PBE+D3(BJ) run on ReTiS3Se (P3m1) finished: heat of formation = -0.79 eV atom⁻¹
HSEsol run on AlGa2As3 (Imm2), biaxial ε_∥ = -1.6%, (001) plane finished: theoretical VBM–CBM gap = 1.75 eV
PBE run on rhombohedral perovskite AlBiO3, biaxial ε_∥ = -1%, (0001) plane finished: elastic strain energy = 2.789 meV per atom, mean in-plane stress σ_∥ (positive = tensile) = -3.960 GPa
PBEsol run on Ni4FeNd (P-6m2) finished: lattice parameter along the a axis = 4.886 angstrom, lattice constant c = 3.896 angstrom, calculated density = 8.966 g/cm3, average nearest-neighbor distance ⟨d_NN⟩ = 2.474 angstrom, minimum first-shell distance around Fe = 2.406 angstrom, maximum first-shell bond length around iron = 2.406 angstrom
GFN1-xTB (tight binding) run on GeSi5N8 (I-4), +0.8% biaxial strain in the (001) plane finished: volume per atom = 10.7 Å3/atom
vdW-DF-cx run on K5Cl4I (R-3m) finished: volume per atom = 33.7 Å3/atom
PBE+D3(BJ) run on AlGaN2 (P3m1), biaxial ε_∥ = -1.5%, (0001) plane finished: electron band mass = 0.27 m_0
rev-vdW-DF2 run on ReNbTe4 (P-6m2) finished: volume per atom = 25.9 Å3/atom